DFT results

| formula | symmetry | case | functional | remark | result |
|---|---|---|---|---|---|
| rhombohedral ordered ZnS0.75Te0.25(11-20) slab | No. 160 | 5.9 Å thin film | DFT-HSE06 | - | ⟨dNN⟩ 2.332 angstrom; distance between the top and bottom atomic planes of the slab 4.824 angstrom; minimum nearest-neighbour distance 2.264 angstrom |
| CoAgCu4 | P4mm | (110) surface, 3.7 Å film | WC | doubtful: it includes the strain energy of another functional's geometry | surface energy σ 1.96 J/m^2 |
| tetragonal Hf4NiSi | No. 97 | neutral V_Si, supercell size: 24 atoms, reference: pure elements | DFT-HSE06 | doubtful: it includes the strain energy of another functional's geometry | formation enthalpy 3.67 eV |
| CoPtNi3Al5 | P4mm | neutral Al vacancy (site 5 of 5), 40-atom cell, from the pure elements | DFT-PBEsol | - | formation enthalpy 2.74 eV |
| triclinic K2PbSSe | No. 2 | neutral S_Se, supercell size: 30 atoms, reference: pure elements | DFT-HSE06 | - | formation enthalpy 0.12 eV |
| cubic molybdenum(IV) oxide | No. 225 | P_O, on 1 of 32 sublattice sites | PBEsol+DMFT | - | largest persistent d-electron local moment in the paramagnet 1.845 μ_B; largest instantaneous d-electron local moment 2.182 μ_B |
| NbSn2S6 | - | Sb_Sn in a sheet, on 1 of 8 sublattice sites | DFT (LDA) | - | electron work function 6.36 eV |
| tetragonal LaIrGeN(100) slab | No. 129 | 10.1 Å thin film | DFT-r2SCAN | - | ⟨dNN⟩ 2.136 angstrom; distance between the top and bottom atomic planes of the slab 8.632 angstrom; minimum nearest-neighbour distance 1.895 angstrom |
| Au7Cu2 | P-62m | neutral Cu vacancy, 27-atom cell | DFT-PBEsol | doubtful | electronic density of states near the Fermi level (within about 0.4 eV) 0.328 states/eV per atom |
| orthorhombic Cs5Nb2S4Cl9 | No. 71 | - | DFT-HSE06 | - | cell parameter a 7.436 angstrom; length of lattice vector b 10.51 angstrom; cell parameter along the c axis 16.53 angstrom |
| triclinic ordered AgZnAl0.5Ga0.5Se3 | No. 1 | - | DFT-r2SCAN | - | harmonic average of the effective mass of holes over crystal directions 0.896 m_0; G_Hill 21.83 GPa; VRH Young's modulus 58.40 GPa; mixing energy relative to AgZnGaSe3 and AgZnAlSe3 in the Cm structure 0.331 meV per atom; Poisson's ratio νH in the Hill approximation 0.338; polycrystalline longitudinal sound velocity 4.113 km s⁻¹ |
| Sr3CoPtO6 | R-3c | Fe substituting for Co, 1 in 4 | r²SCAN+rVV10 | doubtful: the run may have ended in a false, metastable or unconverged electronic or spin state | largest on-site spin moment 3.890 μ_B |
| monoclinic SrGe2I6 | No. 12 | sheet, number of layers: 2 | rev-vdW-DF2 | - | energy of cleavage 0.19 J/m^2 |
| CaLaCo4P4 | P4/mmm | (101) surface, 14.2 Å film | vdW-DF-C09 | - | electronic density of states near the Fermi level (within about 0.2 eV) 0.651 states/eV per atom; spin polarization near the Fermi level 11.24 %; largest on-site spin moment 0.544 μ_B |
| VSiC2 | P3m1 | - | DFT (LDA) | - | electronic density of states near the Fermi level (within about 0.4 eV) 0.395 states/eV per atom |
| In5Ga3As4Sb4 | P1 | neutral As vacancy (site 3 of 4), 32-atom cell, from the pure elements | DFT (LDA) | doubtful: it includes the strain energy of another functional's geometry | formation enthalpy 2.06 eV |